First-principles data

[LDA] InAg2Mg [Fm-3m], [111] axis strained by -4.5%, remaining dimensions unchanged (remark: doubtful: the k-mesh, or the interpolation on it, may be too coarse): DOS near EF (about ±0.2 eV) = 0.212 states/eV per atom, average electron speed at the Fermi level = 13.59 10⁵ m/s
[PBE] TaS2, sheet: DOS near EF (about ±0.2 eV) = 0.507 states/eV per atom
[LDA] Bi3Al2In [P3m1], in the unit cell of InAl2Sb3 (remark: doubtful): DOS near EF (about ±0.2 eV) = 0.470 states/eV per atom
[PBE] Al5Ta3 [Pmmm], applied [010]–[100] shear of +3.6%: DOS near EF (about ±0.2 eV) = 0.498 states/eV per atom, E(ε) − E(0) = 7.543 meV atom⁻¹, τ = 4.041 GPa
[PBEsol] silver subfluoride (Ag2F) [P-3m1]: DOS near EF (about ±0.2 eV) = 0.123 states/eV per atom
[LDA] LiLa [Pm-3m]: DOS near EF (about ±0.2 eV) = 1.474 states/eV per atom, average electron speed at the Fermi level = 3.985 10⁵ m/s
[PW91] FeS (iron(II) sulfide), 2D form: DOS near EF (about ±0.2 eV) = 0.493 states/eV per atom
[MS2] B2 ZrRu [Pm-3m], at 20 GPa: DOS near EF (about ±0.2 eV) = 0.277 states/eV per atom, average electron speed at the Fermi level = 7.786 10⁵ m/s
[PBE] SbNbBi2I2 [P-6m2]: DOS near EF (about ±0.2 eV) = 0.714 states/eV per atom
[r2SCAN] MnHfSr2O6 [P4/mmm], initial space group P4/mmm (remark: not the ground state; doubtful): DOS near EF (about ±0.2 eV) = 0.095 states/eV per atom, electron spin polarization in an energy window around EF = -10.72 %
[PBEsol+SOC] AlTaTiC [P-6m2], 8 GPa: DOS near EF (about ±0.2 eV) = 0.327 states/eV per atom
[GFN1-xTB (tight binding)] GeC3Si6 [Cm], under biaxial strain of +2% in the (001) plane: DOS near EF (about ±0.2 eV) = 0.044 states/eV per atom, E(ε) − E(0) = 8.691 meV atom⁻¹, average in-plane normal stress (+ tensile, − compressive) = 4.451 GPa